{"compound": "NaCl-type NaH", "method": "DFT-PBEsol", "average high-frequency dielectric constant": 3.251, "isotropically averaged refractive index n(λ → ∞)": 1.803, "birefringence n_∥ − n_⊥ relative to the optic axis": 0.000, "experiment": "refractive index = 1.47 (B1, at 589 nm)"}
{"compound": "rhombohedral Pt4GeSi3", "space_group": "R3m", "method": "PW91", "electronic DOS in a window of about ±0.2 eV centered on the Fermi energy [states/eV per atom]": 0.209}
{"compound": "monoclinic Mo2W5C7", "space_group": "Cm", "method": "r2SCAN+SOC", "remark": "doubtful: it includes the strain energy of another functional's geometry", "formation energy from the elements [eV/atom]": -0.2}
{"compound": "orthorhombic SrBaF2Cl2", "space_group": "Imma", "system": "+0.75% uniaxial deformation along [001]", "method": "DFT-r2SCAN", "direction-averaged hole mass m_h (harmonic mean) [m_0]": 1.731, "elastic strain energy [meV per atom]": 0.103, "uniaxial tensile stress (negative in compression) [GPa]": 0.307}